Calculated properties

According to r2SCAN, ZrCl4 (space group P2/c) (-4.5% uniaxial strain along [010], other dimensions held) has a mean electron mass of 2.76 electron masses.

At the PBEsol level, Ga2AsCl (space group Pmn21) (remark: doubtful) shows a mean electron mass of 0.43 electron masses.

According to revPBE, Au3RbSe2 (space group P-3m1) ((0001) in-plane biaxial strain of +2.4%) has a mean electron mass of 0.34 electron masses.

At the r²SCAN+rVV10 level, CrO3 (space group Ama2) ((001) in-plane biaxial strain of -1.2%) (remark: doubtful: the k-points may have missed a band edge, or a crossing of bands) shows a mean electron mass of 5.82 electron masses.

At the PBE+D3(BJ) level, HfCl4 (space group P2/c) ([001] axis strained uniaxially by +0.5%) shows a mean electron mass of 2.68 electron masses.

According to SCAN, rhombohedral perovskite BiAlO3 has a mean electron mass of 0.40 electron masses.

At the PBEsol level, WHfO5 (space group Pm) shows a mean electron mass of 0.62 electron masses.

At the GLLB-SC level, Cu4ClI3 (space group Cm) shows a mean electron mass of 0.24 electron masses.

According to PBE+D4, NaCu7O4 (space group C2/m) has a mean electron mass of 1.60 electron masses.

According to PBEsol, paraelectric Ta2Bi2SrO9 (space group I4/mmm) ((001) in-plane biaxial strain of -3%) has a mean electron mass of 0.40 electron masses.

At the r2SCAN level, SnSiO4 (space group P2) ((010) in-plane biaxial strain of +1.6%) shows a mean electron mass of 0.49 electron masses.

According to AM05, spinel CdIn2O4 (space group Fd-3m) has a mean electron mass of 0.14 electron masses.

At the PBE+D3(BJ) level, Al2SeS (space group P-6m2) shows a mean electron mass of 0.80 electron masses.

At the PBEsol level, ZnMgTl2H6 (space group Fm-3m) shows a mean electron mass of 0.24 electron masses.

According to r2SCAN, Hf3Ge3N8 (space group P-6) has a mean electron mass of 0.33 electron masses.

According to PBE+D3(BJ), CdCl2-type NiCl2 (space group R-3m) (remark: doubtful) has a mean electron mass of 1.24 electron masses.

At the TPSS level, ZrHf2SiO8 (space group Amm2) shows a mean electron mass of 1.03 electron masses.

At the PBE level, GaMgNaO3 (space group C2/c) shows a mean electron mass of 0.31 electron masses.

At the LDA level, CdPbTe2 (space group Pmn21) (remark: doubtful) shows a mean electron mass of 0.59 electron masses.

According to PBEsol, AlInS3 (space group P63/mmc) has a mean electron mass of 0.13 electron masses.

According to PBEsol, MoW3Se6Te2 (space group Pmm2) ([001] axis strained uniaxially by +1%) (remark: doubtful: the k-points may have missed a band edge, or a crossing of bands) has a mean electron mass of 0.60 electron masses.

According to mBJ, Sn2Pb3O7 (space group Cmcm) has a mean electron mass of 1.02 electron masses.

As measured, unstrained SiC (zincblende, F-43m) has an electron mass of 0.31 m_e. According to PBE, beta-SiC (uniaxial [001] strain of -1.5%, laterally clamped) (remark: doubtful: the result may have an error that comes from the set-up or the analysis) has a mean electron mass of 0.30 electron masses.

At the PBE level, Sc2O2S (space group P63/mmc) ([1-100] axis strained uniaxially by +0.5%) shows a mean electron mass of 0.80 electron masses.